Al1 Ru1 (Pm3̄m, #221), freestanding (100) thin film (t = 0.75 nm), conduction along [010] at 300 K, ordered array of 5.6 fluorine adatoms per nm² on the upper face of 5 atomic layers ending in aluminum on both sides | PBEsol on rescaled r2SCAN geometries (remark: not checked against measurements) | ballistic conductance per unit width at E − EF = -0.2 eV 8.59 G₀/nm | ballistic conductance per unit width at E − EF = -0.1 eV 7.55 G₀/nm | ballistic conductance per unit width at E − EF = +0.1 eV 5.37 G₀/nm | ballistic conductance per unit width at E − EF = +0.2 eV 5.46 G₀/nm
Ge(001)-2x1:Cl, reaction SiCl2(g) + Cl* → SiCl3* (insertion in a surface bond) at a surface Sn atom next to Ge, slab model with a 2.56 nm² lateral cell | rev-vdW-DF2//r2SCAN+rVV10 (remark: not checked against measurements) | ΔE_rxn from the separated reactants to the product -1.84 eV